Calculated properties

| Crystal | Symmetry | Theory | Remark | Result |
|---|---|---|---|---|
| monolayer MoTe2 on VN(100) | - | r2SCAN+rVV10 | - | unrelaxed W_sep 0.528 J m⁻²; interface distance d 3.23 angstrom; contact work function 3.79 eV; change in vacuum level upon adsorption of the 2D material 0.259 eV |
| orthorhombic palladium boride Pd2B | Pnnm, #58 | DFT (r2SCAN) | - | bulk modulus B 185 GPa |
| AuZr on top of amorphous Al2O3 | - | DFT (r2SCAN) | a learned potential made the glass; this method failed a lab check: effective work function on HfO₂ | effective work function (EWF) 3.83 eV |
| Fd-3m HfW2(110) on Fm-3m CoSi2(110) | - | r2SCAN+rVV10 | - | work of separation 5.40 J m⁻²; minimum distance across the interface d_min 2.46 angstrom; contact potential difference Φ(HfW2) − Φ(CoSi2) -0.849 eV |
| monolayer InOBr stacked on monolayer BiOBr | - | r2SCAN+rVV10 with HSE06 band edges | this method failed a lab check: barrier for holes | VBO (BiOBr relative to InOBr) 0.0322 eV |
| Cu15Si4(100) [I-43d] deposited on ZnTe(100) [F-43m] | - | r2SCAN+rVV10 | this method failed a lab check: work of separation | work of separation 1.04 J m⁻² |
| NiGa on AlAs(110) | - | DFT (r2SCAN) | - | interfacial energy σ 1.10 J m⁻² |
| Ta(100) [Im-3m] deposited on AlInN2(010) [Pmc21] [wurtzite (10-10)] | - | r2SCAN+rVV10 | - | minimum distance across the interface d_min 2.02 angstrom; dipole potential step across the interface 0.237 eV |